Simulation summary

We ran r2SCAN on Ge<sub>0.3</sub>Te<sub>0.2</sub>S<sub>0.5</sub> glass (remark: a learned potential made the glass) and found that its static dielectric constant is 9.44. When Bi<sub>2</sub>O<sub>3</sub>-HfO<sub>2</sub>-SiO<sub>2</sub>-TeO<sub>2</sub> glass (14.3 mol% Bi<sub>2</sub>O<sub>3</sub>, 6.9 mol% HfO<sub>2</sub> and 5.7 mol% SiO<sub>2</sub>, balance TeO<sub>2</sub>) is calculated with r2SCAN with HSE06's shift (remark: a learned potential made the glass), the calculated Tauc optical gap is 3.55 eV and the refractive index at 633 nm is 2.183. When Si<sub>0.39</sub>Al<sub>0.3</sub>Y<sub>0.19</sub>Ta<sub>0.12</sub>O<sub>x</sub>N<sub>y</sub> glass (N/(N+O) = 0.2) is calculated with r2SCAN (remark: a learned potential made the glass), the energy of formation per atom is -2.725 eV/atom. When amorphous Al50Si26La24 oxide is calculated with HSE06 (remark: a learned potential made the glass), the calculated E<sub>g</sub> including tail states is 5.54 eV. When La<sub>2</sub>O<sub>3</sub>-SiO<sub>2</sub>-TeO<sub>2</sub> glass (17.6 mol% La<sub>2</sub>O<sub>3</sub> and 17.6 mol% SiO<sub>2</sub>, balance TeO<sub>2</sub>) is calculated with r2SCAN+rVV10 (remark: a learned potential made the glass), the ρ is 5.324 g cm⁻³, the Young's modulus is 51.3 GPa, the average cation coordination number is 4.97, the mean bond length ⟨d⟩ is 2.174 Å and the ΔE<sub>form</sub> is -2.17 eV/atom. We ran r2SCAN with HSE06's shift on Al<sub>2</sub>O<sub>3</sub>-SiO<sub>2</sub>-ZrO<sub>2</sub>-B<sub>2</sub>O<sub>3</sub> glass (29.1 mol% Al<sub>2</sub>O<sub>3</sub>, 13.5 mol% ZrO<sub>2</sub> and 6.1 mol% B<sub>2</sub>O<sub>3</sub>, balance SiO<sub>2</sub>) (remark: a learned potential made the glass) and found that its calculated Tauc optical gap is 5.91 eV and its refractive index at 633 nm is 1.652. When amorphous Zn66Ga17Ge17 oxide is calculated with r2SCAN (remark: a learned potential made the glass), the static dielectric constant is 11.9. When amorphous As48Ga14Se38 is calculated with r2SCAN (remark: a learned potential made the glass), the static dielectric constant is 14.1. When Ta<sub>2</sub>O<sub>5</sub>-doped HfO<sub>2</sub> glass (17 mol% Ta<sub>2</sub>O<sub>5</sub>) is calculated with r2SCAN (remark: a learned potential made the glass), the static dielectric constant is 19.0. When In<sub>14</sub>Se<sub>19</sub>Si<sub>29</sub>Te<sub>38</sub> glass is calculated with r2SCAN with HSE06's shift (remark: a learned potential made the glass; this method failed a lab check: Tauc gap, between like materials), the calculated Tauc optical gap is 1.35 eV. We ran r2SCAN with HSE06's shift on Ge<sub>13</sub>Sb<sub>42</sub>Se<sub>11</sub>Te<sub>34</sub> glass (remark: a learned potential made the glass; this method failed a lab check: Tauc gap, between like materials) and found that its calculated Tauc optical gap is 0.479 eV. When Sn<sub>0.72</sub>Ga<sub>0.18</sub>In<sub>0.1</sub>O<sub>1.86</sub> glass is calculated with r2SCAN with HSE06's shift (remark: a learned potential made the glass), the refractive index at 633 nm is 2.062. When Al<sub>2</sub>O<sub>3</sub>-La<sub>2</sub>O<sub>3</sub>-HfO<sub>2</sub>-TiO<sub>2</sub> glass (28.1 mol% Al<sub>2</sub>O<sub>3</sub>, 28.1 mol% La<sub>2</sub>O<sub>3</sub> and 9.4 mol% TiO<sub>2</sub>, balance HfO<sub>2</sub>) is calculated with r2SCAN+rVV10 (remark: a learned potential made the glass), the ρ is 5.913 g cm⁻³, the Young's modulus is 105 GPa, the average cation coordination number is 5.79, the mean bond length ⟨d⟩ is 2.183 Å and the ΔE<sub>form</sub> is -3.55 eV/atom. We ran r2SCAN with HSE06's shift on Al<sub>2</sub>O<sub>3</sub>-TiO<sub>2</sub>-HfO<sub>2</sub> glass (33.8 mol% HfO<sub>2</sub> and 29.9 mol% Al<sub>2</sub>O<sub>3</sub>, balance TiO<sub>2</sub>) (remark: a learned potential made the glass) and found that its calculated Tauc optical gap is 4.29 eV and its refractive index at 633 nm is 2.006. When Ge<sub>32</sub>Sb<sub>29</sub>Se<sub>10</sub>Te<sub>29</sub> glass is calculated with r2SCAN with HSE06's shift (remark: a learned potential made the glass), the refractive index at 1550 nm is 4.975. When Al<sub>2</sub>O<sub>3</sub>/P<sub>2</sub>O<sub>5</sub>-doped SiO<sub>2</sub> glass (12.1 mol% Al<sub>2</sub>O<sub>3</sub> and 3.5 mol% P<sub>2</sub>O<sub>5</sub>) is calculated with r2SCAN+rVV10 (remark: a learned potential made the glass), the ρ is 2.385 g cm⁻³, the Young's modulus is 74.1 GPa, the average cation coordination number is 4.02, the mean bond length ⟨d⟩ is 1.641 Å and the ΔE<sub>form</sub> is -2.95 eV/atom. When amorphous La45Ti31W24 oxide is calculated with r2SCAN (remark: a learned potential made the glass), the static dielectric constant is 19.9. We ran r2SCAN with HSE06's shift on ZrO<sub>2</sub>-Ta<sub>2</sub>O<sub>5</sub>-Al<sub>2</sub>O<sub>3</sub> glass (19.7 mol% Ta<sub>2</sub>O<sub>5</sub> and 7.6 mol% Al<sub>2</sub>O<sub>3</sub>, balance ZrO<sub>2</sub>) (remark: a learned potential made the glass) and found that its calculated Tauc optical gap is 4.96 eV and its refractive index at 633 nm is 2.103. When In<sub>0.7</sub>Ga<sub>0.3</sub>O<sub>1.5</sub> glass is calculated with r2SCAN+rVV10 (remark: a learned potential made the glass), the ρ is 6.396 g cm⁻³, the Young's modulus is 108 GPa, the average cation coordination number is 5.28, the mean bond length ⟨d⟩ is 2.092 Å and the ΔE<sub>form</sub> is -1.84 eV/atom. We ran r2SCAN+rVV10 on amorphous Ta58Y25Hf10Al7 oxide (remark: a learned potential made the glass) and found that its ρ is 7.256 g cm⁻³, its Young's modulus is 108 GPa, its average cation coordination number is 6.04, its mean bond length ⟨d⟩ is 2.083 Å and its ΔE<sub>form</sub> is -3.31 eV/atom. We ran r2SCAN with HSE06's shift on amorphous Ti85Hf15 oxide (remark: a learned potential made the glass) and found that its calculated Tauc optical gap is 4.09 eV and its refractive index at 633 nm is 2.368. We ran r2SCAN on MgO-Al<sub>2</sub>O<sub>3</sub>-B<sub>2</sub>O<sub>3</sub>-SiO<sub>2</sub> glass (22.4 mol% Al<sub>2</sub>O<sub>3</sub>, 10.5 mol% SiO<sub>2</sub> and 9.2 mol% B<sub>2</sub>O<sub>3</sub>, balance MgO) (remark: a learned potential made the glass) and found that its static dielectric constant is 8.22. When Ga<sub>2</sub>O<sub>3</sub>/SnO<sub>2</sub>-doped ZnO glass (14.9 mol% Ga<sub>2</sub>O<sub>3</sub> and 5.7 mol% SnO<sub>2</sub>) is calculated with r2SCAN (remark: a learned potential made the glass), the static dielectric constant is 12.2. We ran r2SCAN with HSE06's shift on Zn<sub>0.58</sub>Sn<sub>0.42</sub>O<sub>1.42</sub> glass (remark: a learned potential made the glass) and found that its refractive index at 633 nm is 2.086.